Simulation summary

With DFT-HSE06, we obtain for K2SnHfSe4 in Imma, no. 74 (remark: doubtful: it includes the strain energy of another functional's geometry) an energy relative to the P2/m order with 46% unlike pairs of 19.41 meV/atom.
Calculations on Na2TlInBr4 in P2/m (P2/m order with 62% unlike pairs) with PET-MAD-S 1.6 (machine-learned potential) yield an energy relative to the P2/m order with 46% unlike pairs of 42.30 meV/atom.